{"formula": "amorphous In-Ga-Zn oxide (In:Ga:Zn = 2:1:1)", "case": "H atom (neighbours Ga at 1.73 Å (which has 3 O), In at 1.91 Å (3 O); nearest O at 2.58 and 2.66 Å) at an O vacancy holding one H (charge 0; as H on metal; the missing O was bonded to 2 In and 1 Ga; nearest metals In at 1.7 Å, Ga at 2.0 Å, In at 2.2 Å, Zn at 3.8 Å and In at 3.9 Å)", "xc": "LAK on r²SCAN geometries", "remark": "not checked against measurements; a learned potential made the glass; it may ionize in a larger cell; this form is never the stable one in HSE06", "isotropic ¹H hyperfine coupling [MHz]": 220, "principal ¹H hyperfine value (smallest in size) [MHz]": 214, "principal ¹H hyperfine value (middle in size) [MHz]": 218, "principal ¹H hyperfine value (largest in size) [MHz]": 227}
{"formula": "amorphous oxide of Ga and Zn in the atomic ratio 1:5", "case": "H atom (neighbours Zn at 1.58 Å (which has 2 O), Ga at 1.85 Å (4 O); nearest O at 2.48 and 2.56 Å) at an O vacancy with one H 2.4 Å away (charge 0; as H on metal; the missing O was bonded to 1 Ga and 3 Zn; the metals nearest to the vacant site are Ga at 1.7 Å, Zn at 2.1 Å, Zn at 2.1 Å, Zn at 2.5 Å and Ga at 3.2 Å)", "xc": "LAK on r²SCAN geometries", "remark": "not checked against measurements; a learned potential made the glass; this form is never the stable one in HSE06", "isotropic ¹H hyperfine coupling [MHz]": 43.2, "principal ¹H hyperfine value (smallest in size) [MHz]": 40.9, "principal ¹H hyperfine value (middle in size) [MHz]": 42.8, "principal ¹H hyperfine value (largest in size) [MHz]": 45.8}
{"formula": "amorphous oxide with a metal composition of In:Ga:Zn = 1:3:6", "case": "H that isn't a hydroxyl's at an O vacancy holding one H (charge 0; with one electron trapped on metals)", "xc": "r²SCAN", "remark": "not checked against measurements; a learned potential made the glass; such forms are almost never the stable ones; some sites may ionize in a larger cell", "isotropic ¹H hyperfine coupling (mean over 28 sites) [MHz]": 59, "isotropic ¹H hyperfine coupling (lowest of 28 sites) [MHz]": 3.0, "isotropic ¹H hyperfine coupling (highest of 28 sites) [MHz]": 231, "scatter (1σ) of the isotropic ¹H hyperfine coupling (over 28 sites) [MHz]": 65, "isotropic ¹H hyperfine coupling (mean over the 9 sites where it's bonded to 1 Ga and 1 Zn) [MHz]": 49}